Simulation summary

Within optB88-vdW, orthorhombic InGaPAs [Ima2, No. 46] is found to have a ΔEf of -0.3 eV atom⁻¹. Within PBEsol+SOC, tetragonal Au₂NiPd₃ [P4/mmm, No. 123] (lattice fixed to that of Pd₃NiCu₂) is found to have a magnetization M of 0.2 μB per atom. monoclinic C₇H₈N₄S [P2₁, No. 4] ((001) biaxial strain, ε = -2%) was studied in HSE06+D3, where its unit-cell parameter a equals 4.324 Å, its b equals 5.207 Å, its c-axis length equals 17.62 Å, its mass density equals 1.512 g/cc, its average nearest-neighbor distance equals 1.188 Å and its shortest H nearest-neighbour distance equals 1.024 Å. monoclinic ZnAsP [C2, No. 5] was studied in DFT-PBEsol, where its ⟨dNN⟩ (Zn site, 7-fold coordination) equals 2.847 Å. monoclinic Cu₃Pd₅ [C2/m, No. 12] was studied in v2-sregTM, where its density of states N(E) averaged over approximately EF ± 0.4 eV equals 1.221 states/eV per atom. trigonal Al₃InSb₃As [P3m1, No. 156] was studied in MACE-MPA-0 (machine-learned potential), where its lowest zone-center optical phonon frequency (negative if imaginary) equals 34.79 1/cm. Within PET-MAD-S 1.6+D3(BJ) (machine-learned potential), trigonal PtZr₂S₆ [P-31m, No. 162] ((0001) plane strained biaxially by +2%, remaining dimensions unchanged) is found to have a strain energy Es of 7.652 meV atom⁻¹ and a half-trace of the in-plane stress tensor (compression negative) of 2.700 GPa. tetragonal SnCs₂Cl₄I₂ [I4/mmm, No. 139] was studied in WC (remark: doubtful: it includes the strain energy of another functional's geometry), where its ΔEf equals -1.5 eV atom⁻¹. Within DFT-PBEsol, trigonal Al₃PAs₂ [P-3m1, No. 164] is found to have a density of states N(E) averaged over approximately EF ± 0.2 eV of 0.361 states/eV per atom, an arithmetic mean of the Voigt and Reuss shear moduli of 39.12 GPa, a Young's modulus (Voigt–Reuss–Hill average) of 103.2 GPa, an elastic stiffness c11 of 146.8 GPa, an elastic stiffness c12 of 61.47 GPa and an elastic stiffness c13 of 77.58 GPa. monoclinic TiZrMo₂Si₄ [Pm, No. 6] was studied in MS2 (remark: doubtful: it includes the strain energy of another functional's geometry), where its ΔEf equals -0.4 eV atom⁻¹. orthorhombic MoNbTe₄ [Amm2, No. 38] (under uniaxial strain of -0.8% in the [100] direction) was studied in rev-vdW-DF2, where its density of states N(E) averaged over approximately EF ± 0.2 eV equals 0.638 states/eV per atom, its strain energy Es equals 0.620 meV atom⁻¹ and its uniaxial tensile stress (negative in compression) equals -0.849 GPa. Within PET-OMAD-S (machine-learned potential), monoclinic SnGeSi₄C₄ [Cm, No. 8] (under an applied pressure of 3 GPa) is found to have a volume of 13 Å³ per atom. Within DFT-PBEsol, Zr2Fe8SiGe3 [Amm2] (spins alternating (100) planes) is found to have a calculated bandgap energy of 0.0 eV. Within AM05, hexagonal InTi₄O₃ [P6₃/mmc, No. 194] is found to have a density of states N(E) averaged over approximately EF ± 0.4 eV of 0.576 states/eV per atom. hexagonal Lu [P6₃/mmc, No. 194] (under uniaxial strain of -1.5% in the [11-20] direction) was studied in DFT-PBEsol (remark: without LO-TO splitting), where its ω_max(Γ) equals 125 1/cm. triclinic C₁₂H₃₆Cl₁₂O₆S₆Tc₃ [P-1, No. 2] (under an applied pressure of 3 GPa) was studied in DFT (LDA) (remark: doubtful), where its effective mass of electrons equals 4.06 m₀.